{"compound": "HfZrCr₄", "space_group": "F4̄3m, cubic", "method": "AM05", "volume [Å³ per atom]": 14.4}
{"compound": "Sn₄Pb₂SiC", "space_group": "I4̄, tetragonal", "method": "HSE", "volume [Å³ per atom]": 28.1}
{"compound": "Sn₂PtS₃Se₃", "space_group": "P3m1, trigonal", "system": "uniaxially strained by +2.4% along [0001], zero transverse strain", "method": "r²SCAN+D3(BJ)", "mean distance to the nearest neighbour [Å]": 2.564, "shortest distance from S to its first shell of neighbours [Å]": 2.438, "longest distance from S to its first shell of neighbours [Å]": 2.587}
{"compound": "La2Ag4ZnIn3", "space_group": "Amm2", "system": "+2.25% shear strain between [100] and [010]", "method": "GGA-PBEsol", "energy relative to the unstrained cell [meV/atom]": 0.995, "shear stress [GPa]": 0.638}
{"compound": "RbCu₃Se₂", "space_group": "P3̄m1, trigonal", "method": "PET-OMAD-S (machine-learned potential)", "shear modulus (Hill average) [GPa]": 10.32, "Young's modulus (Hill average) [GPa]": 26.05, "elastic constant C11 [GPa]": 41.20, "elastic constant C12 [GPa]": 13.59, "elastic constant C13 [GPa]": 13.38, "elastic constant C33 [GPa]": 17.25}
{"compound": "Ba₂Cu₃AgO₄", "space_group": "C2/m, monoclinic", "method": "r²SCAN", "shortest distance from Ag to its first shell of neighbours [Å]": 2.094, "longest distance from Ag to its first shell of neighbours [Å]": 2.094}
{"compound": "In₃Al₂N₃P₂", "space_group": "R3m, rhombohedral", "system": "keeping the Ga₃Al₂N₃P₂ lattice", "method": "GGA-PBEsol", "remark": "without LO-TO splitting", "highest zone-center phonon [cm⁻¹]": 824}
{"compound": "Ba₂AlO₃Br", "space_group": "P4/nmm, tetragonal", "method": "GW (G₀W₀@PBE)", "theoretical smallest direct gap [eV]": 5.115}
{"compound": "B₂NP", "space_group": "P4̄m2, tetragonal", "method": "GW (G₀W₀@r²SCAN)", "theoretical smallest direct gap [eV]": 2.419}
{"compound": "ScZrRh₂", "space_group": "Fm3̄m, cubic", "method": "mBEEF", "formation energy [eV per atom]": -1.00}
{"compound": "Ga₂AlBP₄", "space_group": "Amm2, orthorhombic", "system": "-4.5% [010] uniaxial strain", "method": "r²SCAN", "energy relative to the unstrained cell [meV/atom]": 22.00, "uniaxial stress, positive in tension [GPa]": -8.800}
{"compound": "Cr₄Ru", "space_group": "I4/m, tetragonal", "system": "+2% biaxial strain in (001), no Poisson relaxation", "method": "PET-OMAD-S (machine-learned potential)", "lowest optical phonon at the zone centre (negative if imaginary) [cm⁻¹]": 138.3}